Simulation summary

r²SCAN gives tetragonal Co₃RhSi₂ (P4/mmm) a net magnetic moment μ of 0.72 μB per atom.